Li2Al2SeTe3 (C2) by DFT (PBEsol) → ε(0) 8.3
CaAg2S2 (P-3m1) by DFT (PBEsol) (remark: doubtful) → ε(0) 15.7
MgSnAs2 (Pna2_1) by r²SCAN+D3(BJ) (remark: doubtful) → ε(0) 11.5
Na2CaGeCl6 (R3), -2.25% biaxial strain in the (0001) plane, other dimensions held by DFT (r2SCAN) → ε(0) 11.8
BaGeP2 (I-42d) by DFT (PBEsol) (remark: doubtful) → ε(0) 19.2
Cu2CaGeS4 (I-42m) by DFT (PBEsol) (remark: doubtful) → ε(0) 11.0
KNaCuAs (Ama2) by DFT (PBEsol) (remark: doubtful) → ε(0) 15.4
LaPbSbO6 (P312), -1% biaxial strain in the (11-20) plane by DFT (r2SCAN) → ε(0) 15.0
Ba2ScSbO6 (Fm-3m), +1.5% biaxial strain in the (001) plane by DFT (r2SCAN) → ε(0) 22.6; vs measured: unstrained Ba2ScSbO6 (tetragonal): static permittivity = 24.3 (at 1 MHz)
RbMgH2F (P4/mmm), +2.25% uniaxial strain along [110], other dimensions held by SOGGA11 → ε(0) 19.9
Rb4STe (R-3m) by DFT (PBEsol) → ε(0) 6.5
chalcopyrite ZnSiN2, +2% biaxial strain in the (110) plane, other dimensions held by DFT (PBEsol) → ε(0) 10.3
y-Y2Si2O7 by DFT (r2SCAN) → ε(0) 9.3
Si2CN4 (Aea2), -0.5% biaxial strain in the (001) plane by r²SCAN+D4 → ε(0) 6.4
Cs2TiF6 (P-3m1) by DFT (PBEsol) → ε(0) 8.6
Li2LaBiTe4 (P2/m) by DFT (PBEsol) → ε(0) 49.9
GeSSe (I2_12_12_1) by DFT (PBEsol) → ε(0) 10.4
Zn4SSe3 (P3m1) by DFT (r2SCAN) → ε(0) 9.1
Na4ZnAsP (R3m) by DFT (PBEsol) (remark: doubtful) → ε(0) 9.9
scheelite-type ScVO4 (I4_1/a), -0.75% biaxial strain in the (001) plane by DFT (PBEsol) → ε(0) 22.3
Mg2Zn3Se4Te (Imm2), at 4 GPa by DFT (r2SCAN) → ε(0) 8.0
ZrO2 (C2/m) by DFT (r2SCAN) → ε(0) 15.9; vs measured: ZrO2 (phase not stated): static permittivity = 25 (gate dielectric)
Na2PbI4 (Cmmm), +2.4% biaxial strain in the (001) plane, other dimensions held by DFT (r2SCAN) → ε(0) 10.7
beta-Ga2O3 (C2/m) by DFT (r2SCAN) → ε(0) 10.9; vs measured: static permittivity = 10 (β, monoclinic)